DFT results

Fm-3m YN(100) on Fm-3m CaO(100)
functional: r2SCAN+rVV10 with HSE06 band edges
valence offset (film less substrate): 2.61 eV
conduction offset (film less substrate): -1.64 eV